DFT results

C4H9NO4Se (Pc) by r²SCAN+D4 → calculated energy gap 4.2 eV
K3Na6SbAs2O12 (I222) by M05-2X → calculated energy gap 8.1 eV